SrPdZnAsSb in P4/nmm, no. 129
functional: r2SCAN+SOC
formation energy per atom: -0.69 eV/atom

LaAuCu2 in Cmcm, no. 63
functional: SevenNet-l3i5 (machine-learned potential)
lowest zone-centre optic mode frequency (negative when imaginary): 61.13 cm^-1

ZrIrCo4 in F-43m, no. 216
functional: HISS
average DOS within approximately ±0.2 eV of the Fermi level: 0.554 states/eV per atom
spin polarization around the Fermi energy: -28.76 %
maximum site-projected spin moment: 1.964 μB

CaLaPt2Ni6B2 in P6/mmm, +2% biaxial strain in the (0001) plane
functional: DFT (r2SCAN)
calculated band gap: 0.00 eV

CdY in Pm-3m, no. 221
functional: PET-OMat-S (machine-learned potential)
remark: without LO-TO splitting
highest-frequency Γ mode without LO–TO splitting: 120 cm^-1

MgMnCoPt in P-43m, no. 215
functional: BEEF-vdW
remark: doubtful: it includes the strain energy of another functional's geometry
energy relative to the F-43m ordering: 2.743 meV atom⁻¹

TiCr2Pt9 in P4/mmm, no. 123
functional: DFT (r2SCAN)
incompressibility: 245 GPa

Li3SbS3 in R-3, -1% biaxial strain in the (0001) plane
functional: DFT (LDA)
calculated band gap: 2.01 eV